Computed values

compound; symmetry; system; functional; remark; result
Pd atom occupying an W site in amorphous Ru46W28N26; -; mean over sites; RPBE on r2SCAN geometries; "not checked against measurements; a learned potential made the glass; only 2 sites gave a value; sites were chosen for an easy hop of the host's atom"; binding energy to a neighboring W vacancy (positive = attractive) -0.08 eV
HfZrO4; Pc; Sc on Hf's site next to a vacancy of O, on the O site with 2 Hf + 2 Zr neighbours at a mean 2.19 Å, net spin 0 μB at charge -1 and 1 μB at charge -2; DD-r2SCAN; "the pair isn't bound at some charges; from an extrapolated curve; such values missed their lab check"; "relaxation energy in charge state -2, from the equilibrium geometry of charge state -1 0.74 eV; Huang–Rhys factor in charge state -2, starting from the geometry of charge state -1 18"
monoclinic ordered Sc0.125Al0.875N; Cm; gold incorporated on the aluminum sublattice, an ordered alloy, on the 2a site with 4 N neighbours at a mean 1.91 Å; HSE06; "spin-orbit coupling matters here, and is left out; less sure for a partly filled d or f shell; a charge may not be stable; the carriers may be the host's own; the host's gap may be too narrow"; "(+4/+1) charge transition level above the VBM 0.23 eV; (+4/+1) charge transition level below the CBM 5.12 eV"
H migration at Rh(100) (toward the bulk); -; the most weakly bound atom of an adsorbed layer of 10.4 H atoms/nm² (6 per cell), with the others left on the surface, from its most stable site up to 2.15 Å deep to that 2.15 to 4.3 Å deep; RPBE on rescaled rev-vdW-DF2 geometries; "not checked against measurements; the saddle leads to a state with another adatom moved"; zero-point-exclusive overall barrier height 0.33 eV